First-principles data

Calculations on BaPdO(AsO4) (space group C2/c) with r²SCAN yield a mean atoms-in-molecules (AIM) charge on Ba of 1.68 e, a mean atoms-in-molecules (AIM) charge on Pd of 1.26 e, a mean atoms-in-molecules (AIM) charge on As of 2.76 e and a mean atoms-in-molecules (AIM) charge on O of -1.14 e.